Computed values

rhombohedral Mg3TeO6 (R3, No. 146), carriers: electrons | full matrix elements in PBEsol, on HSE06's bands | electron mobility calculated with full electron–phonon matrix elements 130 cm2/V·s
orthorhombic CuGaS2 (Pna21, No. 33), bands: hse06, direction: fastest, kelvin: 300, field: 100, length: 50, alpha: 1.21 | ensemble Monte Carlo (on r²SCAN's valleys corrected by HSE06, with an input set by hand) (remark: with an input chosen by hand) | electron peak velocity v_peak 1.70 10⁷ cm/s | field E at which electron vd reaches 90% of v_max 27 kV/cm | electric field at peak electron drift velocity 39 kV/cm | (v_peak − vd(2E_peak))/v_peak for electrons 32 % | v_drift (electrons, F = 100 kV/cm) 0.94 10⁷ cm/s | average energy per electron in an electric field of 100 kV/cm 0.543 eV
Ru2GeSi (P21), temperature: 600, bands: hse06, carriers: holes, doping: 19 | derived from AMSET without the carriers' screening of phonons (r²SCAN's bands fitted to HSE06's, with spin-orbit coupling), and from the phonons' Boltzmann equation (r²SCAN) | maximum p-type thermoelectric figure of merit at 600 K (κL scaled from 300 K) 0.76
rhombohedral Sc3VO6 (R-3, No. 148) | r²SCAN+U (remark: the magnetic order is undecided) | maximum local moment m_max 1.55 Bohr magnetons | magnetization 0.20 T | energetic preference for ferromagnetism over the lowest-lying alternative ordering 0.0 meV per magnetic atom
Fe8Sn (R-3), (02-21) surface | r²SCAN | γ_surf 2.14 J/m2
trigonal MgGeTeO6 (P312, No. 149), temperature: 300, grain: 20 | Boltzmann equation in r²SCAN | isotropic average of the lattice thermal conductivity tensor at 300 K (Boltzmann transport, r2SCAN meta-GGA) 12.91 W/(m K) | smallest principal value of the lattice thermal conductivity tensor at 300 K from the Boltzmann transport equation with r²SCAN 7.02 W/(m K) | κL anisotropy (max/min) at 300 K from the r²SCAN phonon BTE 2.26 | r2SCAN BTE mode-averaged phonon linewidth normalized by frequency at 300 K 1.20 % | coherence fraction κC/(κP + κC) at 300 K from r2SCAN BTE calculations 1.92 % | average lattice thermal conductivity at 300 K for a grain size of 20 nm (r2SCAN) 4.7 W/(m K)
rhombohedral Ga2MoN4 (R-3, No. 148) | DD-r²SCANH with spin-orbit coupling | bandgap difference (lowest direct − fundamental, DD-r2SCANH) 0.00 eV
orthorhombic BeAl3As3Se(010) surface (Pmn21, No. 31) | r²SCAN | γ_surf 0.46 J/m2
body-centered cubic SF6 | optB86b-vdW | magnetization M 0.00 μ_B/atom
GaAlAsP (R3m) | HSE06 | magnetization M 0.00 μ_B/atom
orthorhombic Lu2TeS2 (Immm, No. 71) | r²SCAN+rVV10 | bulk modulus B 55 GPa
Sb2TeS5 (Cmcm) | HSE06+D3 | enthalpy of formation -0.03 eV/atom
orthorhombic Sn3SeS2 (Pnma, No. 62) | r²SCAN+rVV10 | mean atomic volume 25.5 Å^3/atom
tetragonal Cs2PdI2Cl4(101) surface (I4/mmm, No. 139) | r²SCAN+rVV10 | γ_surf 0.23 J/m2
orthorhombic YTiWO5N (Pna21, No. 33) | HSEsol | calculated band gap 3.44 eV
trigonal Pb3Te2Se (P-3m1, No. 164) | r²SCAN+rVV10 | calculated band gap 0.86 eV
monoclinic SiO(SeO3) (C2/m, No. 12), (100) slab | r²SCAN+rVV10 | γ_surf 0.41 J/m2
ZnBe2Te3 (Cc), (101) surface | r²SCAN | γ_surf 0.39 J/m2
tetragonal ordered CdSe0.5S0.5 (I-42d, No. 122) | HSE06 | calculated band gap 1.75 eV
tetragonal ScTi4C4O(001) surface (I4/mmm, No. 139) | r²SCAN | γ_surf 1.41 J/m2
rhombohedral MgFe2PdO6 (R3, No. 146) | r²SCAN+U | bulk modulus B 200 GPa
tetragonal Cu3Zn (I4/mmm, No. 139) | r²SCAN | enthalpy of formation -0.07 eV/atom [expt.: Cu3Zn (phase not stated): formation enthalpy = -30.1 kJ/mol (298 K)]
cubic GeWO4 (P213, No. 198), temperature: 600, bands: hse06, carriers: holes, doping: 19 | AMSET without the carriers' screening of phonons (r²SCAN's bands fitted to HSE06's, with spin-orbit coupling) | p-type carrier mobility at 600 K computed with AMSET 0.0 cm2/V·s | μh (AMSET, 600 K, second-best axis) 0.0 cm2/V·s | relative contribution of polar optical phonons to hole scattering in the pure crystal at 600 K 96 % | polar optical phonon scattering rate of holes in the pure crystal at 600 K 1133.9 per ps | AMSET-calculated mobility at 600 K for a hole concentration of 10¹⁹ cm⁻³ 0.0 cm2/V·s | p-type conductivity at p = 10¹⁹ cm⁻³ and 600 K (AMSET) 0.00 S/cm
hexagonal La4YbSi3O13 (P63, No. 173) | r²SCAN | magnetization M 0.00 μ_B/atom